First-principles data

Compound, Symmetry, Case, Method, Remark, Result
Ir3PtAg4, "P-6m2, hexagonal", -, revPBE, doubtful: it includes the strain energy of another functional's geometry, alloy formation enthalpy from the P-6m2 parent compounds IrAg and PtAg 11.82 meV/atom
indium(II) sulfide, "C2/m, monoclinic", "ultrathin sheet, 1 ML", r2SCAN+D4, -, electron effective mass 0.38 m0
MgZnO2, C2/m, "Ga substituting for Zn (site 1 of 2), 1 in 9", PBE+D3(BJ), doubtful: it includes the strain energy of another functional's geometry, substitution energy 0.91 eV
GaAl2AsSb2, "Cm, monoclinic", "neutral Sb(As), 30-atom supercell, elemental reference states", GGA-PBEsol, -, formation enthalpy 0.49 eV